DFT results

Calculations on ordered Sc0.625In0.375N (Pmm2, no. 25) (uniaxially strained by +0.8% along [010]) with r²SCAN yield an average electron effective mass of 0.38 m₀. Calculations on RbZn2BO3H2 (R32, no. 155) (in the RbZn2BO3F2 lattice) with GGA-PBE (remark: doubtful: it relaxed to a cell whose proportions differ from the given one's by over 8%) yield an average electron effective mass of 0.69 m₀. With r2SCAN+rVV10, we obtain for Mg2GeSiO6 (R3, no. 146) an average electron effective mass of 0.43 m₀. With r²SCAN, we obtain for ordered Mg0.5Zn0.5Te (P3m1, no. 156) an average electron effective mass of 0.14 m₀. As measured, unstrained SiC (α, wurtzite, P63mc) has an electron mass of 0.6 m_e. Calculations on 19H-SiC (P3m1) (+1% biaxial strain in the (10-10) plane) with r²SCAN yield an average electron effective mass of 0.40 m₀. With GGA-PBE, we obtain for Al2Ga2P3As (Pm) (at 2 GPa) (remark: doubtful) an average electron effective mass of 0.26 m₀. Calculations on cubic LaAlO3 (Pm-3m, no. 221) with WC yield an average electron effective mass of 0.53 m₀. Calculations on GeSi2O6 (C222, no. 21) (uniaxially strained by +1% along [010]) with GGA-PBEsol yield an average electron effective mass of 0.54 m₀. With AM05, we obtain for Na2TaNbO6 (R3, no. 146) (-1% (0001) biaxial strain) an average electron effective mass of 0.74 m₀. Calculations on Tl3TaSe4 (I-43m, no. 217) with GGA-PBE yield an average electron effective mass of 1.01 m₀. Calculations on CuReO4 (Fd-3m, no. 227) with GGA-PBEsol yield an average electron effective mass of 2.48 m₀. Calculations on Ge3Si3N8 (Pm) with GGA-PBEsol yield an average electron effective mass of 0.38 m₀.